[DFT-r2SCAN] GeSi2O6 in C2: computed band gap = 5.58 eV
[DFT-PBE] TiS in Fm-3m: crystallographic density Dx = 4.331 g/cc, mean nearest-neighbour distance = 2.484 Å, unit-cell edge length a = 4.967 Å, d_min(Ti–any atom) = 2.484 Å; vs observed: TiS (rhombohedral, high temperature form): density = 4.5 g/cm³